First-principles data

The W vacancy in rhombohedral Sc6WO12 (R-3, rhombohedral) (at the defect's most favorable μ limit) was studied in r2SCAN with HSE06 band edges, where its E_f(q = +4, E_F = E_VBM) equals 2.14 eV, its E_f(q = +3, E_F = E_VBM) equals 3.47 eV, its E_f(q = +1, E_F = E_VBM) equals 6.95 eV, its E_f(q = 0, E_F = E_VBM) equals 8.69 eV, its E_f(q = -1, E_F = E_VBM) equals 10.33 eV and its E_f(q = -2, E_F = E_VBM) equals 12.37 eV.